Computed values

When Ag<sub>4</sub>Au<sub>3</sub>Zn [C2/m, monoclinic] is calculated with DFT-r2SCAN, the resistivity times mean free path along worst axis is 11.8 ×10⁻¹⁶ Ω m². When MgCuIn<sub>2</sub> [Cmcm, orthorhombic] is calculated with DFT-r2SCAN, the electrons per atom (filled shells, Cu 3d) is 9.7, the band centre from the Fermi level (filled shells, Cu 3d) is -3.59 eV, the electrons per atom (filled shells, In 5s) is 1.2, the band centre from the Fermi level (filled shells, In 5s) is -5.94 eV, the electrons per atom (filled shells, In 5p) is 2.6 and the band centre from the Fermi level (filled shells, In 5p) is -3.42 eV. When K<sub>2</sub>RhS<sub>2</sub> [Immm, orthorhombic] is calculated with r2SCAN shifted to the HSE06 gap, the onset of direct absorption at 10 per μm is 1.57 eV. We ran DFT-r2SCAN on PdAg<sub>2</sub>Zn<sub>9</sub> [P-1, triclinic] and found that its mean Bader charge (Pd) is -0.60 e, its mean Bader charge (Ag) is -0.34 e and its mean Bader charge (Zn) is 0.14 e. We ran DFT-r2SCAN on Rh<sub>5</sub>Sn<sub>3</sub> [Cmmm, orthorhombic] and found that its nearest neighbours (Rh–Sn) is 2.61 Å. We ran r2SCAN+rVV10 on MnN<sub>2</sub>Se<sub>2</sub> [C2/m, monoclinic] and found that its formation energy is -0.4 eV per atom. We ran DFT-r2SCAN on Ta<sub>5</sub>Cr [C2/m, monoclinic] and found that its sizes of spin moments (with spin-orbit coupling, Cr) is 0.64 μB. We ran r2SCAN+U on CaLaBiFeO<sub>6</sub> [Pc, monoclinic] and found that its sizes of spin moments (with spin-orbit coupling, Fe) is 3.89 μB and its net spin moment (with spin-orbit coupling) is 4.05 μB per formula unit. When AuSn3As2 [Immm] is calculated with DFT-r2SCAN, the shear modulus is 27.9 GPa, the Young's modulus is 74.1 GPa, the Poisson ratio is 0.33, the density is 8.28 g/cm³, the hydrostatic bulk modulus is 70.9 GPa and the universal anisotropy index is 2.1. When Ti<sub>2</sub>AuZn [P4/mmm, tetragonal] is calculated with DFT-r2SCAN, the colour CIELAB (L*) is 75, the colour CIELAB (a*) is 0.00, the colour CIELAB (b*) is -2 and the colour CIELAB (C*) is 2. We ran DFT-r2SCAN on CrGeOS [Cm, monoclinic] and found that its volume is 18 Å³ per atom. We ran r2SCAN+U on CaV<sub>4</sub>O<sub>4</sub>(PO<sub>4</sub>)<sub>4</sub> [P-1, triclinic] and found that its electrons per atom (filled shells, V 3d) is 2.9, its band centre from the valence band top (filled shells, V 3d) is -3.94 eV, its electrons per atom (filled shells, P 3p) is 1.0, its band centre from the valence band top (filled shells, P 3p) is -5.93 eV, its electrons per atom (filled shells, O 2p) is 4.9 and its band centre from the valence band top (filled shells, O 2p) is -3.53 eV.